Computed values

With LAK on r2SCAN geometries, we obtain for a Ga atom (bonded to 4 O; 1.84 Å from the defect) at an O vacancy (charge +2; the missing O was bonded to 1 Ga and 2 Zn; nearest metals Ga at 1.8 Å, Zn at 2.1 Å, Zn at 2.5 Å, Zn at 3.2 Å and Zn at 3.6 Å) in a-GaZnO (Ga:Zn = 1:5) (remark: such values missed their lab check; a learned potential made the glass) a ⁷¹Ga NMR quadrupolar coupling parameter C_Q of 19.5 MHz.
With DFT-r2SCAN, we obtain for Si on Ga's site at the As core of the Frank partial of vacancy type in GaAs (F-43m) (Burgers vector 1/3⟨111⟩, line along ⟨110⟩, fault plane (111), lowest core structure found, one defect per 16.0 Å of line) a nearest-neighbour distance of Si in the bulk, charge state +1 of 2.40 Å and a Löwdin atomic charge on Si in the bulk (q = +1) of 0.38 e.
Calculations on an O atom (bonded to 2 Ga and 1 Zn at 1.82 to 1.98 Å) in non-crystalline In–Ga–Zn oxide with [In]:[Ga]:[Zn] = 1:3:6 (melt-quench model no. 7, without defects) with r2SCAN with semicore states (remark: such values missed their lab check; a learned potential made the glass) yield a ¹⁷O NMR quadrupolar coupling parameter C_Q of 5.50 MHz.
Calculations on Nb-doped KTaO₃ perovskite (2 Nb replacing Ta per 8 f.u.) (1 SQS, σ = 0, Cm, apc ≤ bpc ≤ cpc, monodomain, 0 K, clamped lattice) with DFT-PBEsol (remark: the same calculation in r2SCAN+rVV10 missed its lab check; functionals disagree over twofold along one direction; functionals disagree on how polar it is; the cell is polar, so this may be a frozen ferroelectric's response; the soft mode is very sensitive to the pseudopotentials) yield a ⟨εs⟩ of 208, a static relative permittivity along the a axis of 233, a b-axis static k value of 233 and a static permittivity εc of 158.